Simulation summary

Q: What does r2SCAN+rVV10 give for the Ge(Se) defect in wurtzite magnesium selenide in #186 (1 in 24)?
A: The net spin moment of the cell is 2 μB and the largest spin moment on one atom is 0.704 μB.